DFT results

tetragonal ZrTaRu₂ in No. 123, +1.2% uniaxial strain along [100] | SCAN+rVV10 | volume: 16 Å³/atom